When Zn2Sn2Sb3As (C2) is calculated with r2SCAN+rVV10, the ΔE_f is -0.1 eV atom⁻¹.
We ran HSE on SnMo2O8 (P2_1/c, no. 14) and found that its theoretical minimum direct band gap is 2.90 eV.
When CsRbSiO3 (C2/m, no. 12) is calculated with PBE0 (remark: without LO-TO splitting), the maximum zone-center phonon frequency (no LO-TO splitting) is 1033 cm^-1.
When B2P2O7F2 (P-1, no. 2) is calculated with r²SCAN, the bulk modulus B_0 is 37 GPa.
When LiCuBe6Al (P3m1, no. 156) is calculated with r²SCAN, the bulk modulus B_0 is 110 GPa.
We ran r2SCAN+rVV10 on CaNiGa2 (Cmcm) and found that its width of the spectral range with hyperbolic behavior is 0.00 eV, its chroma √(a*² + b*²) is 6, its CIELAB L* is 75, its CIELAB a* is 5, its CIELAB b* is 3 and its smallest principal plasma frequency ħω_p is 3.89 eV.
When VS (P6_3/mmc, no. 194) is calculated with HSE, the theoretical electronic band gap is 2.6 eV.
We ran r²SCAN on the (101) face of KInTe (Pnma, no. 62) (remark: perhaps lowered by a distortion) and found that its surface energy per unit area is 0.2 J/m².
When the (2-1-14) surface of Cu2AsPS2 (P31) is calculated with r²SCAN (remark: may be polar), the surface energy per unit area is 0.5 J/m².
We ran r²SCAN on GePS (Pnma, no. 62) and found that its bulk modulus B_0 is 25 GPa.
When TlBiTe2 (R3m, no. 160) (temperature: 300, bands: hse06, carriers: holes, doping: 19) is calculated with phonons at Γ and the response to a field (r2SCAN+rVV10), the total (electronic + ionic) dielectric constant passed to AMSET is 62.8 and the polar phonon effective energy ħω_eff is 14 meV.
We ran r2SCAN+U on AlCrV2O8 (C2/m, no. 12) and found that its ΔE_f is -2.6 eV atom⁻¹.
We ran GGA-PBEsol on Ti4CP3 (P6_3/mmc, no. 194) and found that its volume per atom is 14 Å^3/atom.
We ran r²SCAN on KZr5N6 (P-6m2) and found that its bulk modulus B_0 is 180 GPa.
When MnBe2Al4 (Cmcm, no. 63) is calculated with r²SCAN, the ΔE_f is 0.0 eV atom⁻¹.
When AgIn6Se7 (R-3) is calculated with GGA-PBEsol, the bulk modulus B_0 is 65 GPa.